DFT results

HfSnTe₄ (I4̄) (+1.2% biaxial strain in the (001) plane) was studied in optB88-vdW, where its mean electron effective mass equals 0.64 electron masses.
CaZnO₂ (R3m) (R3m order with 38% unlike pairs) was studied in rigid-ion Morse (force field), where its volume equals 11.3 Å³ per atom.
BaSrZrTiO₆ (Pmmm) was studied in rigid-ion Morse (force field), where its volume equals 13.5 Å³ per atom.
CSi₂ (P3m1) was studied in DFT-PBE, where its density equals 2.931 g/cm³, its mean distance to the nearest neighbour equals 1.970 Å, its lattice constant a equals 3.215 Å, its lattice constant c equals 8.630 Å and its mean distance from the C site to its 4 nearest neighbours equals 1.936 Å.